WPBr [P6̄m2, #187], at the lattice parameters of WPCl by PBE+D3(BJ) -> average nearest-neighbor distance 2.550 angstrom, Br-site bond length averaged over the 3 nearest neighbours 2.634 angstrom
In4Te2SeS [P3m1] by LDA (remark: doubtful: the gap is so narrow that the bands may be crossed or inverted) -> calculated minimum direct energy gap 0.136 eV
AlInSc₅N₇ [Cm, #8] by PBEsol (remark: doubtful) -> electron effective mass 0.41 m₀
Zn₅MgSe₃Te₃ [P3m1, #156], under +3.38% shear between [112̄0] and [0001] by CHGNet 0.3.0 (machine-learned potential) -> min. optical phonon freq. at Γ (imag. as negative) 14.98 cm⁻¹
Ag₃Li₂ [I4/mmm, #139], ε_biax = +2.4% in the (001) plane by PBEsol (remark: doubtful: the k-mesh, or the interpolation on it, may be too coarse) -> N(E) within ~0.2 eV of EF 0.283 states/eV per atom
HfSSe [P2₁/m, #11], uniaxial strain ∥ [001]: -1.6% by HSE06 -> calculated energy gap 1.14 eV
SrNi3O4 [R-3c] by PBE+U -> magnetization M 0.00 μ_B/atom
ordered Zr₀.₈Hf₀.₂O₂ [Immm, #71], at 6 gigapascals by PBEsol -> V/N 10.6 Å³ per atom
IrSrBa₂O₆ [Fm3̄m, #225], uniaxial strain ∥ [001]: -3% by PET-OMat-S (machine-learned potential) (remark: not the ground state) -> elastic strain energy 10.15 meV per atom, applied uniaxial stress (σ > 0 for tension) -6.977 GPa
Lu3Fe6Ni2Ga [P63/mmc] by PBE -> V/N 14.7 Å³ per atom
ordered Na₀.₅Li₂.₅Sb [P3m1, #156] by AM05 (remark: doubtful: it includes the strain energy of another functional's geometry) -> formation energy from the elements -0.56 eV/atom
Al₂GaIn₃N₆ [Cm, #8], +2% (100) biaxial strain, out-of-plane dimension fixed by PBE -> average nearest-neighbor distance 2.019 angstrom, minimum distance from Al to its nearest neighbors 1.911 angstrom, longest Al–neighbour distance in the first coordination sphere 2.002 angstrom
ordered Sc₀.₈₇₅In₀.₁₂₅N [P2/m, #10], at 6 gigapascals by PBE -> longest Sc–neighbour distance in the first coordination sphere 2.264 angstrom, volume strain εV -2.868 %
ordered TiPtGe₀.₆Si₀.₄ [R3m, #160], +2.4% (0001) biaxial strain, out-of-plane dimension fixed by SevenNet-0 (machine-learned potential) -> elastic strain energy 18.25 meV per atom, average in-plane normal stress (+ tensile, − compressive) 6.539 GPa
Al₂InAs₃ [Imm2, #44] by HSE06@PBE -> calculated energy gap 1.82 eV
rock-salt TaC [Fm-3m] by PBEsol -> bulk elastic modulus 347 GPa; vs experimental value: bulk modulus 283 GPa (rock salt, single crystal, from measured single-crystal elastic constants)